First-principles data

According to LAK on r2SCAN+rVV10 geometries, P-substituted 2H-WS<sub>2</sub> (P63/mmc, 2.08% of S replaced, N_P = 7.7×10²⁰ cm⁻³) (non-SOC calculation, bulk layered phase, ordered array of charge-neutral dopants, undoped lattice constants from r2SCAN+rVV10) (remark: not checked against measurements) has an energy of the conduction valley at 0.25 of the way from K to H relative to the band edge (undoped host) of 0.163 eV and a change on doping in the energy of the conduction valley at 0.25 of the way from K to H relative to the band edge of 0.005 eV.